Calculated properties

We ran DFT (r2SCAN) on As substituting for Ge in Fe4IrCoGe2 (space group P-4m2) (1 in 8) (remark: doubtful) and found that its total magnetization of the cell is 45.34 Bohr magnetons.
When antimony substituting for magnesium in ordered Mg₀.₅Zn₀.₅Se (space group #122) (1 out of 8) is calculated with DFT (LDA) (remark: doubtful), the total magnetization of the cell is 0.183 Bohr magnetons and the largest atomic spin magnetic moment is 0.096 Bohr magnetons.